Computed values

Compound & Space group & System & Method & Remark & Result \\
\hline
step N2H4* → NH2NH* + H* on hfac-precovered Ru(0001) (1.3 hfac/nm²) & - & 1.59 nm² cell, hfac: hexafluoroacetylacetonate & optB88-vdW//rev-vdW-DF2 & the same calculation in rev-vdW-DF2 missed its lab check on clean surfaces' barriers; any barrier to entering the layer is left out & ETS − E(gas-phase reactant) -1.25 eV \\
monoclinic HfO2 & P21/c, #14 & nearest-neighbor Li_{i}–Ti_{Hf} pair, defect charge of +1 & r²SCAN & - & QTAIM charge of a single O atom 3.6 Å away from the defect centre -1.36 e; QTAIM charge of a single Hf atom 3.7 Å away from the defect centre 2.63 e; QTAIM charge of a single O atom 4.2 Å away from the defect centre -1.35 e \\
the reaction CH3* → CH2* + H* on Si-terminated tetragonal WSi2(112) precovered with 4.8 CH3 per nm² & - & 1.24 nm² cell & optB88-vdW//rev-vdW-DF2 & the same calculation in rev-vdW-DF2 missed its lab check on clean surfaces' barriers; the surface itself rearranges & Ea from the adsorbed reactant 0.57 eV; ETS − E(separately adsorbed products) 0.78 eV; difference in gas-referenced transition-state energy between the covered and clean surfaces (covered − clean) 0.22 eV \\
(101) surface of α-cristobalite SiO2 with 4.9 Q³ silanols per nm² & - & reaction Ga-O-H* + Zr(NMe2)4 → Ga-O-Zr(NMe2)3* + HNMe2 (next cycle's ligand exchange; following O-H* + GaMe3 → O-GaMe2* + CH4 and then O-GaMe2* + H2O → O-GaMe(OH)* + CH4 and then O-GaMe(OH)* + H2O → O-Ga(OH)2* + CH4; the grafted Ga is bonded to one O and one OH of the surface), slab area 1.63 nm² per cell & transition-state theory on HSE06-D3(BJ)//r²SCAN+rVV10 & r2SCAN+rVV10 missed its lab check on barriers; a lower path may exist; other bonds change too; the products lie above the transition state; the starting surface has a lower form & log10 of the rate constant (s⁻¹) for reaction from the adsorbed state at 100 °C 6.0; log10 of the rate constant (s⁻¹) for reaction from the adsorbed state at 200 °C 7.5; log10 of the rate constant (s⁻¹) for reaction from the adsorbed state at 300 °C 8.5; log10 of the rate constant (s⁻¹) for reaction from the adsorbed state at 400 °C 9.2 \\
a 2-atom Bi cluster on bare RuAl(110) & - & lowest form found, unreacted with the surface & RPBE & the same calculation in r2SCAN+rVV10 missed its lab check & binding energy per atom relative to isolated adatoms (positive = bound) 0.02 eV; adatom detachment energy (one atom, final state an isolated adatom) 0.05 eV; mean adsorption energy per atom relative to free atoms (positive = exothermic) 3.25 eV \\
borosilicate glass with an atomic ratio B:Si = 4:15 (modeled as Si30B8O72) & - & one CO2 molecule, at one cell's bottleneck, in a ring of 8 Si, 2 B and 10 O atoms, centred 1.78 Å from the nearest atom of the undisturbed glass, closest contact C to O 2.39 Å, at the transition state & r²SCAN+rVV10 & the glass is a bond-switching model & rigid-host harmonic frequency ω of guest mode 7 (in descending order of frequency) 130 cm^-1; rigid-host harmonic frequency ω of guest mode 8 (in descending order of frequency) 120 cm^-1 \\
BAs & F-43m, #216 & substitutional In on the B site at the As-core 30° Shockley partial, Burgers vector 1/6⟨112⟩, line along ⟨110⟩, glide plane (111), core structure: glide set, with its core atoms paired along the line, one defect per 13.5 Å of line & dielectric-dependent r²SCAN hybrid on r²SCAN geometries & the same calculation in r2SCAN missed its lab check in Si & defect–dislocation interaction energy at defect charge q = 0, with attraction counted as positive 1.29 eV \\
sulfur diffusion along the Σ9 (114)[1-10] symmetric tilt grain boundary in bcc Mo & - & - & RPBE & the same calculation in r2SCAN missed its lab check; may depend on the cell's width & Em of the S interstitial/interstitialcy along [22-1] 2.93 eV \\
the reaction Si2Cl6* → SiCl2SiCl3* + Cl* on Co/Si-terminated CoSi(100) precovered with 13.7 Si per nm² & - & 1.17 nm² cell & harmonic transition-state theory on rev-vdW-DF2 & this method missed its lab check on clean surfaces' barriers; may be too fast, as any rise to the separated fragments isn't counted & log10(kf/s⁻¹) at 200 °C 8.2; log10(kf/s⁻¹) at 300 °C 8.9; log10(kf/s⁻¹) at 400 °C 9.4; log10 of the fraction of gas-phase collisions with the surface that lead to reaction at 300 °C -3.1 \\
Si(110) with a monolayer of H (one on each outermost Si atom) & - & etch step (*Si)(*SiH)Si(OH)2 + H2O(g) → (*Si)Si(OH)3 + *SiH2 (H2O breaking the Si-Si chain bond; once the site has reacted with 1 H2O), supercell cross-section 1.25 nm² & r²SCAN+rVV10 & - & Si-O distance at the transition state (a bond that the reaction forms) 1.84 Å; Si-H distance at the transition state (a bond that the reaction forms) 1.85 Å; oxygen–hydrogen separation in the transition state for the bond that breaks 1.16 angstrom; TS bond distance of the Si–Si bond cleaved in the reaction 3.06 angstrom; lower-bound value of the transition structure's imaginary frequency 798 cm^-1 \\
amorphous mixed oxide of indium, gallium and zinc in the atomic proportions 1:1:2 & - & In atom (neighbours O at 2.02, 2.05, 2.12 and 2.15 Å; nearest metal Zn at 3.14 Å; 3.97 Å from the defect) at an O vacancy with one H 2.2 Å away (charge 0; as H on metal; the missing O was bonded to 2 Ga and 1 Zn; the metals nearest to the vacant site are Ga at 1.9 Å, Zn at 2.5 Å, Ga at 2.7 Å, Zn at 3.1 Å and Zn at 3.2 Å) & LAK on r²SCAN geometries & not checked against measurements; a learned potential made the glass; the isotropic part lacks core polarization; this form is never the stable one in HSE06 & ¹¹⁵In hyperfine tensor average (Axx + Ayy + Azz)/3 33.0 MHz; principal value of A(¹¹⁵In) with the smallest magnitude 31.2 MHz; principal ¹¹⁵In hyperfine coupling constant of intermediate magnitude 31.9 MHz; largest-magnitude principal value of the ¹¹⁵In hyperfine tensor 35.9 MHz \\
amorphous In-Zn-O with In:Zn = 1:1 & - & O atom (bonded to 2 In and 2 Zn; 2.68 Å from the defect) at interstitial H (charge -1; as a hydroxyl; nearest metals Zn at 2.3 Å, In at 2.5 Å, Zn at 2.5 Å, Zn at 2.7 Å and In at 3.0 Å) & r²SCAN & not checked against measurements; a learned potential made the glass; it may ionize in a larger cell; metals trap two of the electrons, and in HSE06 such forms are almost never as stable as charge +1; includes a lasting rearrangement of the glass; without the cell's charged background, about 0.2 eV higher per unit of positive charge; with the core hole its sign may differ & initial-state ΔBE(O 1s) vs. the O mean in the defect-free film -0.06 eV; defect-induced initial-state shift in the O 1s binding energy of the same atom -0.19 eV \\
bare Cu(111) & - & reaction Ti(NMe2)3* → Ti(NMe2)2* + NMe2* (further dissociation; following Ti(NMe2)4 → Ti(NMe2)3* + NMe2*; the grafted Ti is bonded to three Cu of the surface), 0.88 nm² cell & RPBE//r²SCAN+rVV10 & not checked against measurements; a structure isn't fully relaxed; the saddle may be that of another motion & activation energy Ea 2.07 eV; reverse activation barrier Ea(rev) 0.05 eV \\
aqueous cleavage of the Sn-O bond of Sn(OH)3-OZn(OH)(H2O)2 (a cluster model of an oxide of In, Ga, Zn or Sn, such as IGZO or ITO) by water & - & 3 extra explicit H2O, pure water, hydrolysis reaction & PBE0-D3(BJ)/SMD//B3LYP-D4 & this method missed its lab check; includes the metal's uptake of water; the metal may hold too few waters; forms with a further bridge, which can be much lower, were left out & ΔG of the product complex vs. separated reactants (25 °C) -68.9 kJ/mol \\
hydroxylated monoclinic ZrO2(-111) surface (4.5 bridging OH/nm²) & - & C atom (bonded to 2 H, O and C; one of 4 alike) of intact adsorbed Si(OEt)4, coverage 0.75 × 10¹⁴ cm⁻² & r²SCAN+rVV10 & a bond of the surface opens & bond length d(C-H) 1.09 angstrom; bond length d(C-O) 1.45 angstrom; interatomic distance between bonded C atoms 1.51 angstrom; height above the topmost non-hydrogen atom of the adsorbate-free surface 1.7 angstrom \\
perovskite CaTiO3 with 4 Ca replaced by Na and 4 Ti by Nb in a supercell of 8 formula units & - & one quasirandom arrangement, vanishing stress tensor, sp. gr. P1 & r²SCAN+rVV10 & not checked against measurements & CN_eff(Na) 7.7; greatest distance of any Na atom from its ideal site 0.22 angstrom; mean distance between titanium and its coordinating neighbours 1.945 angstrom; shortest bond distance involving titanium 1.817 angstrom; CN_eff(Ti) 5.6; greatest distance of any Ti atom from its ideal site 0.15 angstrom \\
Ti5Si3 & P63/mcm, #193 & Mg interstitial migration & r²SCAN & not checked against measurements & activation energy for migration in the [001] direction 0.97 eV; upper bound on the barrier to 3D long-range migration, Em 3.57 eV; formation energy of the highest transition state for Mg migration, referenced to bulk Mg 3.82 eV \\
OH-terminated amorphous InGaZnO4 (6.9 OH nm⁻²) & - & reacted SiH2(NEt2)2 (turned into C8H23N2Si (with H from the slab, on Ga and O)), coverage 0.43 × 10¹⁴ cm⁻² & r²SCAN on r²SCAN+rVV10 geometries & one small patch, and a learned potential made the glass; the surface is metastable, as it has a lower form; other products may be lower & change in vacuum level on adsorption (after minus before) -0.42 eV \\
fluorine-terminated rutile SnO2(110) at 9.3 F nm⁻² & - & reaction Sn(OCH3)2* + F* + Si(CH3)3(OCH3)(g) → Sn(OCH3)3* + SiF(CH3)3(g) at a top Sn atom (originally bonded to 5 O and 1 F), 1.29 nm^2 surface supercell & HSE06-D3(BJ)//r²SCAN+rVV10 & not checked against measurements; a state may be metastable; sensitive to the slab's thickness; the last uptake includes an O atom's return to its site & energy change on ligand uptake 0.82 eV \\
Al2Pt & Fm-3m, #225 & O bound to the Pt vacancy & r²SCAN+rVV10 on rescaled r²SCAN geometries & not checked against measurements; the lowest interstitial has a host atom off its site, which may take a high barrier to reach; in the undisturbed crystal it would dissolve less, bind to vacancies more strongly and perhaps move faster & log10 of the vacancy-to-host-atom ratio at which half of the oxygen is trapped at 100 °C -23.9; log10 of the vacancy-to-host-atom ratio at which half of the oxygen is trapped at 400 °C -13.3; log10 of the vacancy-to-host-atom ratio at which half of the oxygen is trapped at 800 °C -8.4 \\
CoSi2 & Fm-3m, #225 & F randomly substituted for Co, Co-site fraction 9%, overall site fraction 2.9/100 & GGA-PBEsol & many defects may have changed form on relaxing; not fully relaxed & typical nearest-neighbour F–F separation 5.25 angstrom; typical nearest-neighbor distance from F to Co 2.87 angstrom; typical nearest-neighbor distance from F to Si 1.83 angstrom; typical nearest-neighbour Co–Co separation 3.72 angstrom; typical nearest-neighbor distance from Co to Si 2.23 angstrom; typical nearest-neighbour Si–Si separation 2.58 angstrom \\
amorphous In-Ga-O with In:Ga = 1:5 & - & O atom (bonded to 2 In and 2 Ga; 3.89 Å from the defect) at interstitial H (charge +1; as a hydroxyl; nearest metals Ga at 2.3 Å, Ga at 2.5 Å, In at 2.8 Å, Ga at 2.8 Å and In at 3.3 Å) & LAK on r²SCAN geometries & such values missed their lab check; a learned potential made the glass; includes a lasting rearrangement of the glass; the sign means little, as η is near 1 & C_Q(¹⁷O) 2.62 MHz \\
amorphous In-Ga-O with In:Ga = 1:2 & - & Ga atom (bonded to 4 O; 2.86 Å from the defect) at an O vacancy (charge +2; the missing O was bonded to 2 In and 1 Ga; nearest metals Ga at 2.1 Å, In at 2.2 Å, In at 2.4 Å, Ga at 2.9 Å and Ga at 3.4 Å) & HSE06 on r²SCAN geometries & such values missed their lab check; a learned potential made the glass & NQCC C_Q for Ga-71 -14.9 MHz \\
gas-phase dissociation BMe2Ph⁺ → BMe2⁺ + Ph & - & - & ωB97M-V//ωB97X-D3(BJ) & not checked against measurements & fragmentation energy at 0 K 2.19 eV \\